{"formula": "m-ZrO2", "case": "V_O-Sr_Zr pair, charge -1, spin 1/2, on the O site with 3 Zr at a mean 2.09 Å, about C1 symmetry, nucleus: O with 3 Zr at 2.07 to 2.15 Å, 2.15 Å from the atom with the most spin", "xc": "r²SCAN on HSE06 geometries", "Voronoi atomic spin population ρ [electrons]": 0.036}
{"formula": "diamond cubic Si", "case": "Se_Si-Pt_Si pair, charge +1, spin 1/2, about C1 symmetry, nucleus: Si with 1 Pt at 2.32 Å and 3 Si at 2.33 to 2.41 Å, 2.32 Å from the atom with the most spin", "xc": "DD-PBE0 on HSE06 geometries", "remark": "sensitive to the k-mesh", "Voronoi atomic spin population ρ [electrons]": 0.092}
{"formula": "HfO2", "sg": "Pca2_1, No. 29", "case": "Y_Hf-F_O pair, charge +1, spin 1/2, on the O site with 3 Hf at a mean 2.10 Å, about C1 symmetry, nucleus: Y with 6 O at 2.19 to 2.36 Å and 1 F at 2.20 Å, part of the defect, 2.36 Å from the atom with the most spin", "xc": "r²SCAN on HSE06 geometries", "remark": "the electron may be partly the host's own", "Voronoi atomic spin population ρ [electrons]": -0.003}
{"formula": "bixbyite Y2O3", "case": "N_O-N_O pair, charge +1, spin 1/2, about C2 symmetry, nucleus: Y with 4 O at 2.25 Å and 2 N at 2.27 Å, 2.27 Å from the atom with the most spin", "xc": "DFT-HSE06", "Voronoi atomic spin population ρ [electrons]": -0.004, "s-orbital spin population in the atom's PAW sphere [electrons]": -0.001, "spin-up minus spin-down p occupation in the atom's PAW sphere [electrons]": -0.006, "integrated d spin density inside the atomic PAW sphere [electrons]": -0.008, "f-projected spin magnetization within the atom's PAW sphere [electrons]": 0.002}
{"formula": "rutile SnO2", "sg": "P4_2/mnm, No. 136", "case": "Cd_Sn center, charge +1, spin 3/2, about C1 symmetry, nucleus: Sn with 6 O at 1.99 to 2.11 Å, 2.11 Å from the atom with the most spin", "xc": "r²SCAN on HSE06 geometries", "Voronoi atomic spin population ρ [electrons]": -0.007}
{"formula": "HfSiO4", "sg": "I4_1/amd, No. 141", "case": "V_O-B_Si pair, charge +2, spin 1/2, about Cs symmetry, nucleus: Hf with 8 O at 2.10 to 2.26 Å, 4.15 Å from the atom with the most spin, mean of 2 alike", "xc": "DFT-HSE06", "Voronoi atomic spin population ρ [electrons]": -0.001, "integrated d spin density inside the atomic PAW sphere [electrons]": -0.001}
{"formula": "4H-SiC", "case": "F_i-Sc_Si pair, 4H polytype, charge +1, spin 1/2, on the quasi-cubic site of Si, about Cs symmetry, nucleus: F with 1 C at 1.45 Å and 1 Sc at 1.88 Å, part of the defect, 2.48 Å from the atom with the most spin", "xc": "PBEsol on HSE06 geometries", "Voronoi atomic spin population ρ [electrons]": 0.018}
{"formula": "diamond-cubic Ge", "sg": "Fd-3m, No. 227", "case": "N_Ge-In_Ge pair, at the measured lattice, charge -1, spin 1/2, about C3v symmetry, nucleus: Ge with 4 Ge at 2.45 to 2.46 Å, 9.72 Å from the atom with the most spin, mean of 3 alike", "xc": "DD-PBE0 on HSE06 geometries", "remark": "the cell is far too small for this state; sensitive to the k-mesh", "Voronoi atomic spin population ρ [electrons]": 0.005}
{"formula": "beta-Si3N4", "sg": "P6_3/m, No. 176", "case": "P_Si-Mg_Si pair, charge 0, spin 1/2, about C1 symmetry, nucleus: Si with 4 N at 1.73 to 1.74 Å, 3.31 Å from the atom with the most spin", "xc": "r²SCAN on HSE06 geometries", "Voronoi atomic spin population ρ [electrons]": 0.000}
{"formula": "zinc-blende GaAs", "sg": "F-43m", "case": "Sn on Ga's site next to a vacancy of Ga, charge 0, spin 1, about Cs symmetry, nucleus: Ga with 4 As at 2.44 to 2.47 Å, 4.58 Å from the atom with the most spin, mean of 2 alike", "xc": "DD-PBE0 on HSE06 geometries", "remark": "probably depends on the cell's size", "Voronoi atomic spin population ρ [electrons]": 0.009}
{"formula": "zinc blende GaP", "case": "Sn_P center, charge +1, spin 1, about C3v symmetry, nucleus: Ga with 4 P at 2.35 to 2.38 Å, 5.98 Å from the atom with the most spin, mean of 6 alike", "xc": "r²SCAN on HSE06 geometries", "remark": "the ground state is unsure", "Voronoi atomic spin population ρ [electrons]": 0.016}
{"formula": "C", "sg": "Fd-3m", "case": "Tc on C's site, charge +1, spin 1, about Td symmetry, nucleus: C with 4 C at 1.51 to 1.56 Å, 2.58 Å from the atom with the most spin, mean of 12 alike", "xc": "r²SCAN on HSE06 geometries", "Voronoi atomic spin population ρ [electrons]": 0.027}
{"formula": "wurtzite AlN", "case": "H_i-Ti_Al pair, charge -1, spin 1/2, about Cs symmetry, nucleus: Ti with 1 H at 1.73 Å and 4 N at 1.99 to 2.13 Å, part of the defect and with the most spin", "xc": "PBEsol on HSE06 geometries", "Voronoi atomic spin population ρ [electrons]": 0.752}
{"formula": "rock salt MgO", "case": "F_O-B_Mg pair, charge -1, spin 1/2, about Cs symmetry, nucleus: F with 4 Mg at 1.88 to 2.18 Å, part of the defect, 2.55 Å from the atom with the most spin", "xc": "r²SCAN on HSE06 geometries", "Voronoi atomic spin population ρ [electrons]": 0.012}
{"formula": "hexagonal La2O3", "sg": "P-3m1", "case": "F on O's site next to a vacancy of La, charge -3, spin 1/2, on the O site with 4 La at a mean 2.39 Å, about Cs symmetry, nucleus: La with 7 O at 2.37 to 2.80 Å, 3.86 Å from the atom with the most spin", "xc": "PBEsol on HSE06 geometries", "Voronoi atomic spin population ρ [electrons]": 0.075}
{"formula": "HfZrO4", "sg": "Pc, No. 7", "case": "W_Hf-Si_Hf pair, polar orthorhombic phase, Hf and Zr in alternate (001) planes, charge 0, spin 1, about C1 symmetry, nucleus: Si with 4 O at 1.65 to 1.70 Å, part of the defect, 4.15 Å from the atom with the most spin", "xc": "DFT-HSE06", "Voronoi atomic spin population ρ [electrons]": 0.002}
{"formula": "rutile TiO2", "case": "Mn_Ti center, charge 0, spin 3/2, about D2h symmetry, nucleus: Ti with 6 O at 1.92 to 2.00 Å, 3.56 Å from the atom with the most spin, mean of 4 alike", "xc": "DFT-HSE06", "Voronoi atomic spin population ρ [electrons]": 0.005, "integrated d spin density inside the atomic PAW sphere [electrons]": 0.005}
{"formula": "wurtzite GaN", "case": "In_Ga-Fe_Ga pair, charge +1, spin 2, about Cs symmetry, nucleus: Fe with 4 N at 1.89 to 1.94 Å, part of the defect and with the most spin", "xc": "DFT-HSE06", "Voronoi atomic spin population ρ [electrons]": 3.793, "s-orbital spin population in the atom's PAW sphere [electrons]": 0.020, "spin-up minus spin-down p occupation in the atom's PAW sphere [electrons]": 0.079, "integrated d spin density inside the atomic PAW sphere [electrons]": 3.613}
{"formula": "zinc blende SiGe", "case": "Ag_Si center, an ordered alloy, charge +1, spin 1, about Cs symmetry, nucleus: Si with 4 Ge at 2.40 Å, 5.97 Å from the atom with the most spin, mean of 4 alike", "xc": "r²SCAN on HSE06 geometries", "Voronoi atomic spin population ρ [electrons]": 0.018}
{"formula": "zircon-type ZrSiO4", "case": "P_Si-P_Si pair, charge +1, spin 1/2, about Cs symmetry, nucleus: Si with 4 O at 1.61 to 1.63 Å, 3.65 Å from the atom with the most spin, mean of 2 alike", "xc": "PBEsol on HSE06 geometries", "remark": "this charge is never the stable one", "Voronoi atomic spin population ρ [electrons]": 0.005}
{"formula": "alpha-Al2O3", "case": "Al-site vanadium, charge -1, spin 3/2, about C3 symmetry, nucleus: V with 6 O at 2.03 to 2.08 Å, part of the defect and with the most spin", "xc": "r²SCAN on HSE06 geometries", "Voronoi atomic spin population ρ [electrons]": 2.627}
{"formula": "monoclinic Ga2O3", "case": "Ti_Ga-F_O pair, charge +1, spin 1/2, on the O site with 3 Ga at a mean 1.91 Å and the Ga site with 6 O at a mean 2.00 Å, about C1 symmetry, nucleus: Ga with 4 O at 1.83 to 1.86 Å, 3.34 Å from the atom with the most spin", "xc": "r²SCAN on HSE06 geometries", "Voronoi atomic spin population ρ [electrons]": 0.003}
{"formula": "alpha-quartz SiO2", "case": "Sn_Si-Mg_Si pair, charge -1, spin 1/2, about C1 symmetry, nucleus: Si with 4 O at 1.61 to 1.62 Å, 5.42 Å from the atom with the most spin", "xc": "PBEsol on HSE06 geometries", "remark": "HSE06, which gave the structure, may spread the hole too far", "Voronoi atomic spin population ρ [electrons]": 0.000}